Calculated properties

When Fe₃Cu in Pmm2, orthorhombic is calculated with BEEF-vdW (remark: doubtful: it includes the strain energy of another functional's geometry), the E − E(P63/mmc ordering) is -29.60 meV per atom.
We ran LDA on Sc₂GeTe in P3m1, trigonal (ordered, space group P3m1, 25% unlike pairs) (remark: doubtful: it includes the strain energy of another functional's geometry) and found that its E − E(P63/mmc ordering) is 136.5 meV per atom.